DFT-HSE06 gives Ti on Si's site next to a vacancy of C in 4H-SiC in P63mc (4H polytype, charge -1, spin 1/2, on the hexagonal site of C and the quasi-cubic site of Si, about Cs symmetry) a net spin on all the C atoms of 0.25 electrons, a net spin on all the Si atoms of 0.43 electrons and a net spin on all the Ti atoms of 0.33 electrons.